formula; system; functional; remark; Bader partial charge q of the Al reaction center in the transition state [e]
hydroxylated α-cristobalite SiO2(101) (single silanols, 4.9 OH/nm²); "reaction O-AlH2(NMe3)* + H2O → O-AlH(OH)(NMe3)* + H2 (co-reactant's ligand exchange; following O-H* + AlH3(NMe3) → O-AlH2(NMe3)* + H2; the grafted Al is bonded to one O of the surface), periodic cell with a 1.63 nm² cross section"; r²SCAN+rVV10; charges from the smooth valence density; 2.39